{"formula": "amorphous-phase Al₂O₃, θ(F) = 7.2 nm⁻²", "case": "ligand transfer F* + Al(C2H5)3 → C2H5* + AlF(C2H5)2, which hands C2H5 to a top Al atom (originally bonded to 2 O and 2 F), 1.11 nm² supercell", "xc": "HSE06-D3(BJ)//r2SCAN+rVV10", "remark": "not checked against measurements; one patch of a glass that a learned potential made; the surface is metastable, as it has a lower form", "ΔE of the deepest bound state found vs. the separated reactants [eV]": -2.20, "reaction energy from the most strongly bound state found to the separated products [eV]": 1.86}
{"formula": "SnF₄(001) facet", "case": "ligand transfer F* + Ga(CH3)3 → CH3* + GaF(CH3)2, which hands CH3 to a top Sn atom (originally bonded to 6 F), 1.65 nm² supercell", "xc": "r2SCAN+rVV10", "remark": "not checked against measurements", "ΔE of the deepest bound state found vs. the separated reactants [eV]": -2.56, "reaction energy from the most strongly bound state found to the separated products [eV]": 1.33}
{"formula": "ZnF₂(110) with one added ZnF₂ unit", "case": "ligand transfer F* + TiCl4 → Cl* + TiFCl3, which hands Cl to the added Zn atom (originally bonded to 5 F), 1.65 nm² supercell", "xc": "ωB97M-V//r2SCAN+rVV10", "remark": "not checked against measurements", "ΔE of the deepest bound state found vs. the separated reactants [eV]": -1.88}
{"formula": "MgF₂(110) facet", "case": "ligand transfer F* + SiCl2(CH3)2 → Cl* + SiFCl(CH3)2, which hands Cl to a top Mg atom (originally bonded to 5 F), 1.58 nm² supercell", "xc": "ωB97M-V//r2SCAN+rVV10", "remark": "not checked against measurements", "ΔE of the deepest bound state found vs. the separated reactants [eV]": -1.50}
{"formula": "HfF4(100)", "case": "ligand transfer F* + SiBr4 → Br* + SiFBr3, which hands Br to a top Hf atom (originally bonded to 6 F), 1.52 nm² cell", "xc": "rev-vdW-DF2//r2SCAN+rVV10", "remark": "not checked against measurements", "ΔE of the deepest bound state found vs. the separated reactants [eV]": -0.55}
{"formula": "fluorine-terminated m-HfO₂(1̄11) with a F surface density of 18.3 nm⁻²", "case": "ligand transfer F* + SnCl4 → Cl* + SnFCl3, which hands Cl to a top Hf atom (originally bonded to 5 F and 3 O), 1.31 nm² supercell", "xc": "HSE06-D3(BJ)//r2SCAN+rVV10", "remark": "not checked against measurements; the starting site has a lower form; the surface is metastable, as it has a lower form", "ΔE of the deepest bound state found vs. the separated reactants [eV]": -0.86, "reaction energy from the most strongly bound state found to the separated products [eV]": 1.56}
{"formula": "YF₃(010) facet", "case": "ligand transfer F* + TiCl4 → Cl* + TiFCl3, which hands Cl to a top Y atom (originally bonded to 8 F), 1.66 nm² supercell", "xc": "ωB97M-V//r2SCAN+rVV10", "remark": "not checked against measurements", "ΔE of the deepest bound state found vs. the separated reactants [eV]": -1.37, "reaction energy from the most strongly bound state found to the separated products [eV]": 1.21}